Q: What does DFT (r2SCAN) give for a Zn atom (bonded to 4 O; 3.93 Å from the defect) at an O vacancy holding two H (charge +2; as one H on metal and a hydroxyl; the missing O was bonded to 2 In and 1 Ga; nearest metals Ga at 1.8 Å, In at 2.4 Å, Zn at 2.9 Å, In at 3.0 Å and In at 3.7 Å) in amorphous InGaZnO4 (cooled at 270 K/ps) (remark: such values missed their lab check; a learned potential made the glass)?
A: The ⁶⁷Zn quadrupole coupling constant (C_Q) is 19.4 MHz and the η (EFG) is 0.78.